Calculated properties

an O vacancy in amorphous InGaZnO4 (cooled at 270 K/ps), 168-atom sample no. 8
functional: HSE06 + transition-state theory with r2SCAN prefactors
remark: a learned potential made the glass; not checked against measurements; corrected for the glass's own relaxation
log10 D_eff [cm²/s] (T = 100 °C, E_F = CBM, trapping at q = 0): -19.4
log10 D_eff [cm²/s] (T = 200 °C, E_F = CBM, trapping at q = 0): -15.7
log10 D_eff [cm²/s] (T = 300 °C, E_F = CBM, trapping at q = 0): -13.3
log10 D_eff [cm²/s] (T = 400 °C, E_F = CBM, trapping at q = 0): -11.6

a-SiO2 surface at a coverage of 4.1 OH/nm², band of the O-H stretch of hydrogen-bonded OH bonded to Si (the highest in wavenumber of 3 such; one mode per cell) at the reacting site before the step O-H* + SiMe3Cl → O-SiMe3* + HCl, computational cell 1.5 nm² in area
functional: r2SCAN+rVV10
remark: one small patch, and a learned potential made the glass
avg. bond length (stretching bonds): 0.968 Å
bond-projected interatomic force constant in Cartesian coordinates: 46.8 eV/Å²
hydrogen-bonded H···O separation: 2.03 Å